DFT results

MoN (Pnma), Ag on N's site by r²SCAN -> Bader charge on Ag -0.58 e, μ(Ag) 0.0 μ_B, trace of the relaxation volume tensor 14.5 Å³, nearest Ag–Mo separation 2.43 Å, nearest Ag–N separation 2.83 Å
amorphous SiO2 surface with an OH density of 4.1 nm⁻², SiHCl3 adsorbed, 1.45 nm² periodic slab, gas held at 10 Pa by transition-state theory on optB88-vdW//r²SCAN+rVV10 (remark: not checked against measurements; one patch of a glass that a learned potential made; the slab has a lower form) -> log10 of the fractional coverage of physisorbed or chemisorbed intact molecules in equilibrium with the gas at 250 °C, not counting reactions -4.9
a-InGaZnO4 (cooling rate 3 K/ps), O atom (bonded to 2 In, 1 Ga and 1 Zn; 2.94 Å from the defect) at an O vacancy (charge +2; the missing O was bonded to 2 In and 2 Ga; nearest metals Ga at 2.0 Å, Ga at 2.3 Å, In at 2.5 Å, In at 2.5 Å and Ga at 3.0 Å) by r²SCAN (remark: such values missed their lab check; a learned potential made the glass) -> ¹⁷O quadrupole coupling constant (C_Q) 4.28 MHz, asymmetry parameter of the nuclear quadrupole interaction 0.62
O at an interstitial site in amorphous Ga-Zn oxide (Ga:Zn = 5:1 at. ratio), charge -2, as an oxide ion, with O bonded to Ga at 1.86 Å, Ga at 1.88 Å, Ga at 1.93 Å by r²SCAN (remark: a learned potential made the glass) -> ω_max of the defect (harmonic, host fixed) 676 1/cm, Bader charge of that O -1.34 e
the Pd vacancy on Pd-terminated Fe2P-type Pd2Si(10-11), ideal cut, lowest-energy termination by r²SCAN (remark: not checked against measurements; the vibrations may not be converged with the k-points; a lower path may exist; the crystal distorts easily, so it may depend on the cell; may be far off, as the crystal is nearly unstable; the path runs obliquely to this direction) -> Vineyard pre-exponential factor of the jump rate along [010] 71 THz
O at an interstitial site in amorphous In-Zn oxide (In:Zn = 1:3 at. ratio), at a site where it rests at charge 0 as a peroxide ion, with O bonded to Zn at 1.98 Å, In at 2.13 Å, and O bonded to Zn at 1.95 Å, Zn at 2.16 Å, Zn at 2.19 Å, Fermi level at the conduction band minimum, against ½O2 by DD-PBE0 (remark: a learned potential made the glass; not checked against measurements, and a related check on crystals missed; one site in one model) -> E_f (q = 0) 0.92 eV, E_f (q = -2) -1.23 eV
V_O–S complex near the a-Al2O3/a-InGaZn4O7 interface, 0.2 Å from interface 1 on the amorphous Al2O3 side by HSE06 (remark: one site in one model; a nearby site is lower; a lower state of another sort isn't counted; a lower structure may be missing; not checked against measurements) -> passivation reaction energy (negative if exothermic) exchanging atoms with orthorhombic S8 (Fermi level at mid-gap of amorphous InGaZn4O7) 0.55 eV, passivation reaction energy (negative if exothermic) from H2S, releasing H2, Fermi level at mid-gap of amorphous InGaZn4O7 0.98 eV
gas-phase dissociative electron attachment e⁻ + AuCl(CNMe) → AuCl + CNMe⁻ (as loosely held pieces), CNMe: methyl isocyanide by PBE0-D3(BJ)//ωB97X-D3(BJ) (remark: not checked against measurements) -> thermodynamic threshold (T = 0 K) 3.26 eV
isolated neutral P–Ar atom pair, lowest-energy state found, classical scattering from the repulsive branch, as a function of c.m. collision energy by scalar-relativistic r²SCAN (remark: not checked against measurements) -> momentum-transport cross section for collisions at 100 eV 3.37 Å², momentum-transport cross section for collisions at 300 eV 1.86 Å², momentum-transport cross section for collisions at 1000 eV 0.796 Å², momentum-transport cross section for collisions at 3000 eV 0.340 Å²
HfO2:Y (12.5 cat%) in the monoclinic P21/c phase with compensating V_O on 3.12% of sites, cell and ions relaxed to zero stress, single Hf28Y4O62 SQS cell by PBEsol (remark: not checked against measurements) -> one third of the trace of the optical dielectric tensor 4.81
interface-adjacent As vacancy in the Al2O3/In0.5Ga0.5As(001) heterostructure with a cation-terminated In0.5Ga0.5As surface, interface 2: lower cation-terminated In0.5Ga0.5As(001) against Al2O3, depth in In0.5Ga0.5As: 7.9 Å, nearest neighbors of site: 2 Ga + 2 In by HSE06 (remark: one site in one model; one charge is only metastable; this method missed its lab check; includes rebonding) -> vertical transition level relative to the valence band maximum of In0.5Ga0.5As, q = 0 → -1 1.03 eV, lattice relaxation energy following the vertical 0 → -1 transition 0.38 eV, vertical transition level relative to the valence band maximum of In0.5Ga0.5As, q = -1 → 0 0.37 eV, lattice relaxation energy following the vertical -1 → 0 transition 0.28 eV, total mass-weighted displacement, 0/-1 6.2 amu^½ Å
cubic nickel monoaluminide (NiAl) (Pm-3m), free-standing 1.21 nm thick (110) film, thickness: 6 atomic layers, adsorbate: H (ordered, top side only), coverage: 8.6 atoms/nm² by r²SCAN -> perpendicular offset Δz of H above the highest-lying atom of the film 0.90 Å, minimum distance between adsorbed H and its nearest Ni neighbor 1.70 Å